{"compound": "Al2O3", "system": "O knock-on, corundum structure, PKA coordinated by 4 Al, 190-atom supercell at 0 K, recoil direction [-0.77 -0.23 1 0.05], 53° from the direction to a bonded neighbor, impact parameter 0.6 Å with the O atom 2.5 Å ahead, single trajectory, PKA energy 24.8 eV", "method": "r²SCAN molecular dynamics", "distance between the recoiling atom and its original site 27.83 fs into the recoil [angstrom]": 2.51, "distance between the recoiling atom and its original site 42.07 fs into the recoil [angstrom]": 2.93, "distance between the recoiling atom and its original site 63.65 fs into the recoil [angstrom]": 2.91, "distance between the recoiling atom and its original site 92.97 fs into the recoil [angstrom]": 2.67, "distance between the recoiling atom and its original site 139.11 fs into the recoil [angstrom]": 2.29, "distance between the recoiling atom and its original site 210.23 fs into the recoil [angstrom]": 2.48}
{"compound": "Si2N2O", "system": "recoiling O atom, sinoite structure, axes c < b < a, bonded to 2 Si, 200-atom cell at 0 K, kicked along [0.34 -0.12 -1], 70° from pointing at a bonded neighbour, on a line that passes 0.9 Å from the N atom 3.4 Å ahead, one trajectory after a recoil of 10.9 eV", "method": "r²SCAN molecular dynamics", "distance between the recoiling atom and its original site 29.07 fs into the recoil [angstrom]": 2.06, "distance between the recoiling atom and its original site 41.29 fs into the recoil [angstrom]": 2.29, "distance between the recoiling atom and its original site 62.34 fs into the recoil [angstrom]": 2.42, "distance between the recoiling atom and its original site 93.92 fs into the recoil [angstrom]": 2.30, "distance between the recoiling atom and its original site 139.53 fs into the recoil [angstrom]": 2.18, "distance between the recoiling atom and its original site 209.71 fs into the recoil [angstrom]": 2.21}
{"compound": "Si3N4", "system": "N knock-on, beta-Si3N4 lattice, 182 atoms, 0 K, site with 3 Si nearest neighbours and on no triad axis, knock-on direction ca. 3° off one outgoing bond vector, 3° from a direct hit on a bonded atom and 90° from the c axis, extrapolating to pass 0.1 Å from a Si site after 1.7 Å, single run at recoil energy 46.9 eV", "method": "r²SCAN molecular dynamics", "distance between the recoiling atom and its original site 293.87 fs into the recoil [angstrom]": 0.03}
{"compound": "Ge", "space_group": "Fd-3m", "system": "recoiling Ge atom, bonded to 4 Ge, 144-atom cell at 0 K, kicked along [-1 -0.52 -0.09], 43° from pointing at a bonded neighbour, on a line that passes 1.2 Å from the Ge atom 3.8 Å ahead, one trajectory after a recoil of 17.2 eV", "method": "r²SCAN molecular dynamics", "distance between the recoiling atom and its original site 6.33 fs into the recoil [angstrom]": 0.42, "distance between the recoiling atom and its original site 8.05 fs into the recoil [angstrom]": 0.54, "distance between the recoiling atom and its original site 11.58 fs into the recoil [angstrom]": 0.76, "distance between the recoiling atom and its original site 19.24 fs into the recoil [angstrom]": 1.20, "distance between the recoiling atom and its original site 27.63 fs into the recoil [angstrom]": 1.63, "distance between the recoiling atom and its original site 41.17 fs into the recoil [angstrom]": 2.28}
{"compound": "AlN", "space_group": "P6_3mc, no. 186", "system": "N knock-on, wurtzite-type, 192-atom supercell at 0 K, one trajectory, recoil atom 4-fold coordinated by Al, launched with 39.1 eV along [-0.37 1 -0.63 0.32], 20° from head-on with a bonding partner, Al atom 1.8 Å along the launch line and 0.7 Å off it", "method": "r²SCAN molecular dynamics", "distance between the recoiling atom and its original site 292.74 fs into the recoil [angstrom]": 3.08}
{"compound": "SiGe", "space_group": "F-43m, no. 216", "system": "Si knock-on, single 18.8 eV recoil event, 4 Ge nearest neighbours, 144-atom supercell at 0 K, initial velocity ~3° from [100] and 53° from the vector to one of those neighbours, aimed to miss the Ge atom 4.2 Å ahead by 1.8 Å", "method": "r²SCAN molecular dynamics", "distance between the recoiling atom and its original site 3.99 fs into the recoil [angstrom]": 0.45, "distance between the recoiling atom and its original site 5.01 fs into the recoil [angstrom]": 0.56, "distance between the recoiling atom and its original site 8.22 fs into the recoil [angstrom]": 0.89, "distance between the recoiling atom and its original site 11.67 fs into the recoil [angstrom]": 1.23, "distance between the recoiling atom and its original site 16.65 fs into the recoil [angstrom]": 1.67, "distance between the recoiling atom and its original site 24.25 fs into the recoil [angstrom]": 2.35}
{"compound": "GaAs", "space_group": "F-43m, no. 216", "system": "As knock-on, struck atom bonded to 4 Ga, 22.6 eV transferred, single event, 144 atoms per cell, 0 K, initial momentum along [-0.2 -1 -0.57], 29° off the direction to a bonded atom, Ga lying 2.1 Å downrange at a lateral offset of 1.2 Å", "method": "r²SCAN molecular dynamics", "distance between the recoiling atom and its original site 5.76 fs into the recoil [angstrom]": 0.44, "distance between the recoiling atom and its original site 8.83 fs into the recoil [angstrom]": 0.66, "distance between the recoiling atom and its original site 12.08 fs into the recoil [angstrom]": 0.88, "distance between the recoiling atom and its original site 17.65 fs into the recoil [angstrom]": 1.20, "distance between the recoiling atom and its original site 26.4 fs into the recoil [angstrom]": 1.60, "distance between the recoiling atom and its original site 40.6 fs into the recoil [angstrom]": 2.19}
{"compound": "MgO", "space_group": "Fm-3m, no. 225", "system": "Mg knock-on, PKA coordinated by 6 O, 184-atom supercell, 0 K, recoil about 3° off [110] and 43° from the direction to a bonded neighbor, impact parameter 0.1 Å with the Mg atom 3.0 Å ahead, single trajectory, PKA energy 35.7 eV", "method": "r²SCAN molecular dynamics", "distance between the recoiling atom and its original site 3.34 fs into the recoil [angstrom]": 0.56, "distance between the recoiling atom and its original site 4.69 fs into the recoil [angstrom]": 0.77, "distance between the recoiling atom and its original site 6.76 fs into the recoil [angstrom]": 1.09, "distance between the recoiling atom and its original site 10.54 fs into the recoil [angstrom]": 1.58, "distance between the recoiling atom and its original site 15.17 fs into the recoil [angstrom]": 1.98, "distance between the recoiling atom and its original site 23.27 fs into the recoil [angstrom]": 2.13}
{"compound": "SiC", "space_group": "F-43m, no. 216", "system": "C knock-on, primary knock-on atom with 4 bonds to Si, initial kinetic energy 29.7 eV, directed along [-0.08 -1 -0.75], 33° from head-on with a bonded neighbor, aimed 0.5 Å wide of the C atom 3.0 Å ahead, one 184-atom simulation at 0 K", "method": "r²SCAN molecular dynamics", "distance between the recoiling atom and its original site 2.58 fs into the recoil [angstrom]": 0.55, "distance between the recoiling atom and its original site 3.63 fs into the recoil [angstrom]": 0.75, "distance between the recoiling atom and its original site 4.73 fs into the recoil [angstrom]": 0.94, "distance between the recoiling atom and its original site 7.28 fs into the recoil [angstrom]": 1.30, "distance between the recoiling atom and its original site 10.84 fs into the recoil [angstrom]": 1.78, "distance between the recoiling atom and its original site 16.28 fs into the recoil [angstrom]": 2.42}
{"compound": "HfO2", "system": "Hf knock-on, monoclinic baddeleyite structure, axes a < b < c, β = 99°, bonded to 7 O, 192-atom cell at 0 K, kicked along [1 0.27 -0.19], 39° from pointing at a bonded neighbour, on a line that passes 0.9 Å from the O atom 4.3 Å ahead, one trajectory after a recoil of 11.9 eV", "method": "r²SCAN molecular dynamics", "remark": "may be off, as a trajectory didn't conserve energy well", "distance between the recoiling atom and its original site 8.04 fs into the recoil [angstrom]": 0.28, "distance between the recoiling atom and its original site 14.78 fs into the recoil [angstrom]": 0.50, "distance between the recoiling atom and its original site 18.45 fs into the recoil [angstrom]": 0.61, "distance between the recoiling atom and its original site 29.7 fs into the recoil [angstrom]": 0.90, "distance between the recoiling atom and its original site 40.95 fs into the recoil [angstrom]": 1.12, "distance between the recoiling atom and its original site 63.45 fs into the recoil [angstrom]": 1.40}